First-principles data

An isolated sheet of TaS<sub>2</sub> (bilayer, 0° twist, S over deeper-lying S) was studied in rev-vdW-DF2, where its density of states N(E) averaged over approximately E<sub>F</sub> ± 0.2 eV equals 0.516 states/eV per atom and its adhesion energy between the two layers equals 0.423 J/m2.